Simulation summary

Compound	Space group	Case	Functional	Remark	Ionisation energy [eV]	expt.
tetragonal SiS2	I-42d	(110)-oriented surface, 17.1 Å film	PBE+D3(BJ)	-	6.7	-
Sc2AlN3	Immm	(001) surface, 9.2 Å film	PBEsol	-	3.3	-
MgZn5O6	P31m	(10-10) surface, 9.9 Å film	HSE06@PBE	-	7.7	-
rhombohedral ordered InSe0.5S0.5	R3m	2D sheet, 1 layer	HSE06@PBE	doubtful	6.8	-
trigonal GeSi2	P3m1	(11-20)-oriented surface, 5.8 Å film, hydrogen-capped	PBE	-	4.8	-
rhombohedral NbSiC2	R3m	(11-20)-oriented surface, 6.4 Å film	PBE	-	4.1	-
trigonal ordered Mg0.25Cd0.25Zn0.5O	P3m1	(11-20)-oriented surface, 5.0 Å film	PBEsol	-	5.7	-
tetragonal ordered AlP0.2As0.8	I-4	(100)-oriented surface, 13.4 Å film	PBEsol	-	4.8	-
AgGaNBr	R3m	(11-20) surface, 10.0 Å film	optB86b-vdW	-	6.4	-
GaSe	-	2D sheet	r2SCAN	-	6.1	-
monoclinic SnGe2STe2	Cm	(010)-oriented surface, 8.4 Å film	WC	-	4.7	-
h-MgO	P63/mmc	(0001) surface, 8.5 Å film	PBEsol	-	5.6	MgO (Fm-3m): ionisation energy 6.7 eV (MIES)